First-principles data

With r²SCAN, we obtain for YGaCO (R-3m, #166) (lattice fixed to that of YAlCO) (remark: without LO-TO splitting) a highest zone-center phonon of 690 cm-1. With PET-MAD-S 1.6 (machine-learned potential), we obtain for Li2In2Se3Te (C2, #5) a lowest optical phonon at the zone centre (negative if imaginary) of 58.14 cm⁻¹. Calculations on Rb2SnBrI3 (Immm, #71) with DFT-LDA yield a volume of 43.4 Å³/atom. Calculations on ScTi2N (Cmmm) with PET-MAD-S 1.6 (machine-learned potential) yield a volume of 15.0 Å³/atom.